[the learned potential PET-MAD, at its own relaxed structure and not DFT's] Pb2Hf4N3 (space group P63mc): volume in a learned potential, at its own relaxed structure = 17.41 Å³ per atom, formation energy in a learned potential, at its own relaxed structures = -1.246 eV per atom, energy above rivals in a learned potential, at its own relaxed structures = 52 meV per atom